First-principles data

r²SCAN ΔSCF on r²SCAN+rVV10 geometries predicts that a surface Zr atom (bonded to 6 O, and to N of the adsorbate; 1.2 Å below the adsorbate-free surface's top heavy atom) beside the adsorbed product of the step O-Zr(C5H5)(NMe2)2* + O3 → O-Zr(C5H5)(NMe2)(NMeCH2-OOOH)* (earlier: ZrCp(NMe2)3 binds at O-H and loses NMe2 as HNMe2) on surface-hydroxylated m-ZrO$_{2}$($\bar{1}$11) (4.5 OH_br/nm²) (coverage = 0.75/nm2) (remark: its lab check passed, but had no case like this; its calibration, in a metal, may not carry over; the product may have lower forms; less sure for a transition metal in a compound) has a Zr 3d5/2 BE (vs. E$_{vac}$ of the adsorbate-free surface, one-point calibration to experiment) of 186.29 eV.